According to r2SCAN meta-GGA, monoclinic InGa6P4Sb3 (Cm) has a mean distance from the P site to its 4 nearest neighbours of 2.430 Å.